formula, space group, functional, index of refraction (n), Δn
hexagonal Th2Si(P2O7)3, "P63/m, hexagonal", "r2SCAN, of the electrons alone, at long wavelengths", 1.587, 0.032
SrGeO3, P63/mmc, "r2SCAN, of the electrons alone, at long wavelengths", 1.935, 0.046
monoclinic ScTiTaO6, "C2/m, monoclinic", "PBEsol, of the electrons alone, at long wavelengths", 2.453, 0.176
NaB2PO6, P43, "r2SCAN, of the electrons alone, at long wavelengths", 1.609, 0.001
rhombohedral ScAl3C2O2, "R-3m, rhombohedral", "r2SCAN, of the electrons alone, at long wavelengths", 2.537, 0.058
monoclinic HgSb2S4, "C2/m, monoclinic", "r2SCAN, of the electrons alone", 2.896, 0.642
Ba3B6O11F2, P21, "r2SCAN, of the electrons alone, at long wavelengths", 1.659, 0.048
orthorhombic KC4N3, "Pmmn, orthorhombic", "r2SCAN, of the electrons alone, at long wavelengths", 1.522, 0.239
tetragonal Cs2BaF4, "I-42d, tetragonal", "r2SCAN, of the electrons alone, at long wavelengths", 1.567, 0.017
orthorhombic KVOF4, "Pna21, orthorhombic", "r2SCAN, of the electrons alone, at long wavelengths", 1.507, 0.028
rhombohedral LiAsF6, "R-3, rhombohedral", "r2SCAN, of the electrons alone", 1.412, 0.000
tetragonal Cs2InF5, "P4/mmm, tetragonal", "r2SCAN, of the electrons alone, at long wavelengths", 1.427, 0.030